{"compound": "AgCu2PbSe4", "space_group": "I-42m", "method": "PBEsol", "theoretical E_gap [eV]": 0.00}
{"compound": "NbWCo10", "space_group": "P312", "system": "at p = 3 GPa", "method": "r2SCAN", "mean atomic volume [Å3/atom]": 11.4}